| formula | system | method | remark | result |
|---|---|---|---|---|
| clean Cu(111) | reaction Hacac → C5H7O2* + H* (by C-H scission; Hacac = acetylacetone (enol)), 0.88 nm² surface unit cell | r²SCAN+rVV10 | not checked against measurements | E(adsorbed products) − E(separated reactants) -0.78 eV |
| glassy Si2N2O | reaction Si-N + HF → Si-F + H-N of one molecule with one Si-N bond, for one 1.75 Å Si–N bond chosen for its low-energy transition state, attacked Si coordinated by 4 N, leaving N by 3 Si, Si–N–Si angles 115° and 154° to that bond | r²SCAN+rVV10 | not checked against measurements; a learned potential made the glass | insertion energy of the intact molecule from the gas phase to a site beside the bond in the empty glass -0.43 eV |
| hydrogen-passivated germanium (110) surface outside the reaction site | reaction SiHCl3(g) → SiHCl2* + Cl* (dissociative adsorption) at two bonded surface atoms (bare Ge and bare Ge), surface cell area 1.36 nm² | transition-state theory on HSE06-D3(BJ)//r²SCAN+rVV10 | r2SCAN+rVV10 missed its lab check on barriers | log10 of the rate in s⁻¹ per unoccupied site for gas-phase reactant at 1 Torr crossing the barrier at 300 °C 0.5; log10 of the rate in s⁻¹ per unoccupied site for gas-phase reactant at 1 Torr crossing the barrier at 400 °C 0.6; log10 of the rate in s⁻¹ per unoccupied site for gas-phase reactant at 1 Torr crossing the barrier at 500 °C 0.7; log₁₀ of the first-order rate constant for reaction from the adsorbed state, in s⁻¹, at 300 °C 7.5; log₁₀ of the first-order rate constant for reaction from the adsorbed state, in s⁻¹, at 400 °C 8.1; log₁₀ of the first-order rate constant for reaction from the adsorbed state, in s⁻¹, at 500 °C 8.6 |
| one H2 molecule on free-standing graphene with a 21.8° tilt boundary of pentagons and heptagons | at the transition state for permeation | r²SCAN+rVV10 | - | average in-plane displacement of the opening's nearest atoms away from the guest 0.07 angstrom; greatest distance by which a membrane atom is displaced 0.53 angstrom; deformation energy E_def of the sheet 0.81 eV; total magnetic moment 0.00 Bohr magnetons |